compound	symmetry	system	method	remark	result
MgO	Fm3̄m	magnesium recoil atom, T = 0 K, N = 184 atoms, CN = 6 (O), PKA direction [-0.03 0.87 1], 41° off the PKA→O bond vector, impact parameter b = 0.2 Å to Mg 3.0 Å ahead	r2SCAN molecular dynamics	not checked against measurements; may depend on the cell's size, as an interstitial ended nearer an image of its vacancy	stored energy of the relaxed damage for a recoil energy of 39.1 eV 9.89 eV
SiO₂	-	silicon recoil atom, α-quartz type, PKA coordinated by 4 O, 180-atom supercell, 0 K, recoil direction [-0.76 1 -0.24 0.7], 9° from the direction to a bonded neighbor, impact parameter 0.2 Å with the O atom 1.6 Å ahead, PKA energy 29.7 eV, single trajectory	r2SCAN	not checked against measurements	stored energy of the relaxed damage 8.96 eV
SiGe	F-43m	recoiling Ge atom, bonded to 4 Si, 144-atom cell at 0 K, kicked about 3° off [111], 68° from pointing at a bonded neighbour, on a line that passes 2.1 Å from the Si atom 4.1 Å ahead, one trajectory after a recoil of 13.1 eV	RPBE on r2SCAN geometries	not checked against measurements	stored energy of the relaxed damage 5.63 eV
Si₃N₄	-	silicon recoil atom, β-Si₃N₄ form, 0 K, 182-atom system, one knock-on event transferring 74 eV to an atom with 4 bonded N neighbours, aimed 55° away from one and about 3° away from [1̄010], initial line of flight missing the N site 3.2 Å ahead by 0.9 Å	HSE06 on r2SCAN geometries	not checked against measurements	stored energy of the relaxed damage 16.83 eV